{"formula": "cubic NiSnP", "sg": "F-43m, no. 216", "xc": "LDA", "formation energy [eV atom⁻¹]": -0.12}
{"formula": "tetragonal HfPt2", "sg": "I4/mmm, no. 139", "xc": "PET-MAD-S 1.6 (machine-learned potential)", "formation energy [eV atom⁻¹]": -1.11}
{"formula": "monoclinic Ac3H3I2ClBr3", "sg": "Cm, no. 8", "xc": "r2SCAN+D3(BJ)", "formation energy [eV atom⁻¹]": -1.94}
{"formula": "hexagonal MgHf4InC2", "sg": "P-6m2, no. 187", "xc": "PBEsol", "formation energy [eV atom⁻¹]": -0.64}
{"formula": "monoclinic MnNi2", "sg": "C2/m, no. 12", "xc": "PBEsol", "remark": "not the ground state", "formation energy [eV atom⁻¹]": -0.02}
{"formula": "orthorhombic CoAu5", "sg": "Cmmm, no. 65", "xc": "HSE06", "remark": "not the ground state", "formation energy [eV atom⁻¹]": -0.04}
{"formula": "rhombohedral Cu2Te2Se", "sg": "R-3m, no. 166", "xc": "r2SCAN", "formation energy [eV atom⁻¹]": 0.00}
{"formula": "trigonal Hf3C2", "sg": "P-3m1, no. 164", "xc": "HSE06", "formation energy [eV atom⁻¹]": -0.87}
{"formula": "tetragonal BaLu2As2", "sg": "I4/mmm, no. 139", "xc": "r2SCAN", "formation energy [eV atom⁻¹]": -1.14}
{"formula": "NbPd2Sn", "sg": "Fm-3m", "xc": "PBEsol", "formation energy [eV atom⁻¹]": -0.33}
{"formula": "CuAl2Se3Br", "sg": "Cm", "xc": "SevenNet-0 (machine-learned potential)", "formation energy [eV atom⁻¹]": -0.81}
{"formula": "orthorhombic Mg7HgO8", "sg": "Cmmm, no. 65", "xc": "PBEsol", "formation energy [eV atom⁻¹]": -2.42}
{"formula": "monoclinic In6Bi2SbTe2Se", "sg": "Cm, no. 8", "xc": "LDA", "remark": "doubtful: it includes the strain energy of another functional's geometry", "formation energy [eV atom⁻¹]": -0.16}
{"formula": "orthorhombic KIn2F7", "sg": "Cmmm, no. 65", "xc": "r2SCAN", "formation energy [eV atom⁻¹]": -2.90}
{"formula": "LiSe5S3", "sg": "P1", "xc": "BEEF-vdW", "formation energy [eV atom⁻¹]": -0.10}
{"formula": "cubic CrSe2", "sg": "Pa-3, no. 205", "xc": "SevenNet-0 (machine-learned potential)", "formation energy [eV atom⁻¹]": -0.43}
{"formula": "Ti2WIn", "sg": "P4/mmm", "xc": "HSE06", "formation energy [eV atom⁻¹]": -0.21}
{"formula": "monoclinic Y4BNS2", "sg": "P2/m, no. 10", "xc": "HSE06", "remark": "doubtful: it includes the strain energy of another functional's geometry", "formation energy [eV atom⁻¹]": -1.66}
{"formula": "orthorhombic FeMg2", "sg": "Cmcm, no. 63", "xc": "HSE06", "formation energy [eV atom⁻¹]": 0.16}
{"formula": "Cu5In", "sg": "P-62m", "xc": "r2SCAN+rVV10", "formation energy [eV atom⁻¹]": 0.01}
{"formula": "rhombohedral RhF3", "sg": "R-3c, no. 167", "lab value": "formation enthalpy = -143.6 kcal/mol (298 K)", "xc": "PET-MAD-S 1.6+D3(BJ) (machine-learned potential)", "formation energy [eV atom⁻¹]": -1.81}
{"formula": "tetragonal Ti5Ir4Al", "sg": "P4/mmm, no. 123", "xc": "LDA", "remark": "doubtful: it includes the strain energy of another functional's geometry", "formation energy [eV atom⁻¹]": -0.69}
{"formula": "C40 VSi2", "lab value": "formation enthalpy = -125.6 kJ/mol, or -0.4339 eV/atom (hexagonal)", "xc": "LDA", "formation energy [eV atom⁻¹]": -0.57}
{"formula": "rhombohedral Na4CaSb2", "sg": "R-3m, no. 166", "xc": "r2SCAN+rVV10", "formation energy [eV atom⁻¹]": -0.69}
{"formula": "Cs4TeHI", "sg": "I4mm", "xc": "rev-vdW-DF2", "formation energy [eV atom⁻¹]": -1.05}
{"formula": "tetragonal YHfZn2", "sg": "P4/mmm, no. 123", "xc": "r2SCAN+SOC", "formation energy [eV atom⁻¹]": -0.28}
{"formula": "V2NiPt2Pd", "sg": "Pmm2", "xc": "r2SCAN+rVV10", "remark": "doubtful: it includes the strain energy of another functional's geometry", "formation energy [eV atom⁻¹]": -0.45}
{"formula": "Ba2CaLaSb2", "sg": "P-4m2", "xc": "r2SCAN", "formation energy [eV atom⁻¹]": -0.99}
{"formula": "trigonal Pt3NbSe2Te6", "sg": "P3m1, no. 156", "xc": "LDA", "formation energy [eV atom⁻¹]": -0.19}
{"formula": "monoclinic Ti3Zn2CuGa6", "sg": "C2/m, no. 12", "xc": "SOGGA11", "formation energy [eV atom⁻¹]": -0.36}
{"formula": "monoclinic Pb3SSe2", "sg": "C2/m, no. 12", "xc": "PET-OMat-S (machine-learned potential)", "formation energy [eV atom⁻¹]": -0.56}
{"formula": "BaCaY4O8", "sg": "F-43m", "xc": "LDA", "remark": "doubtful: it includes the strain energy of another functional's geometry", "formation energy [eV atom⁻¹]": -3.70}